Simulation summary

Q: What does HSE03 give for geikielite (magnesium titanate) (under 10 GPa pressure)?
A: The calculated band gap is 5.0 eV.
Experiment gives MgTiO3 (R-3) at ambient pressure a band gap of 3.7 eV (298 K).

Task: estimate the PBEsol+SOC result for beta′-AuZn (-3.6% equibiaxial strain in (001)).
Answer: calculated band gap 0.0 eV
In experiments on unstrained AuZn (CsCl type, Pm-3m), the band gap is 0 eV (a metal, no gap).